Calculated properties

crystal  symmetry  case  functional  true shear stress (at 1.4% shear strain) [GPa]  true shear stress (at 3.5% shear strain) [GPa]  true shear stress (at 7% shear strain) [GPa]  true shear stress (at 10.5% shear strain) [GPa]  true shear stress (at 14% shear strain) [GPa]  true shear stress (at 17.5% shear strain) [GPa]
elemental silicon  Fd-3m, No. 227  ordered alloy with Se on 1 of 16 Si sites, neutral Si15Se cell of symmetry F-43m, in shear on (111) along [11-2], other stresses relaxed  GGA-PBEsol  0.45  1.03  1.70  2.26  2.94  3.52